First-principles data

Calculations on the neutral point defect Vac_Sb (site 1 of 2) in Sc₆AsP₂Sb₃ in C2/m (supercell of 36 atoms) with HSE03 yield a mean density of states in a window of roughly ±0.4 eV centred on EF of 0.263 states/eV per atom.
Calculations on the point defect Fe_Cu (next to 12 Cu) in CoCu₄Al₂ in R3̄m (with 25% iron) with PBEsol yield a mean density of states in a window of roughly ±0.4 eV centred on EF of 0.677 states/eV per atom, an electron spin polarization in an energy window around EF of -29.30 %, a total spin magnetic moment of the cell of 3.157 μ_B and a largest on-site spin moment of 2.604 μ_B.
Calculations on the point defect Cd_Zn (next to 8 Sc and 6 Zn) in Sc₅FeZn₄ in P4/mmm (1 out of 16) with r²SCAN yield a mean density of states in a window of roughly ±0.4 eV centred on EF of 0.697 states/eV per atom.
Calculations on the point defect Ba_Sr (next to 12 Al, 3 Ca and 1 Sr) in ordered Sr₀.₇₅Ca₀.₂₅Al₂ in R3m (1 out of 12) with vdW-DF-cx yield a mean density of states in a window of roughly ±0.4 eV centred on EF of 0.550 states/eV per atom.